Calculated properties

single As vacancy near where Al$_{2}$O$_{3}$ meets the In-terminated (001) face of InAs, InAs side, 2.0 Å from interface 1, i.e. the upper (001) face of InAs with cation termination meeting Al$_{2}$O$_{3}$; TASK (remark: one site in one model; shallow levels aren't counted; a nearby site is lower; a lower state of another sort isn't counted; includes a wider rearrangement of the stack; the defect moves or rebonds away from this site); stable charge state q at E$_{F}$ = E$_{V}$ (InAs) 3 e; stable charge state for the Fermi level at the InAs conduction band minimum 1 e
gaseous Hf(OMe)4(NHMe2), name: (dimethylamine)tetramethoxohafnium; binary-encounter-Bethe (BEB) theory on G0W0 levels//ωB97X-D3(BJ) (remark: not checked against measurements); σ$_{ion}$ (total, electron impact, 70 eV) 33.7 Å²; σ$_{ion}$ (total, electron impact, 100 eV) 33.3 Å²; σ$_{ion}$ (total, electron impact, 200 eV) 27.0 Å²; σ$_{ion}$ (total, electron impact, 500 eV) 16.2 Å²; σ$_{ion}$ (total, electron impact, 1000 eV) 9.86 Å²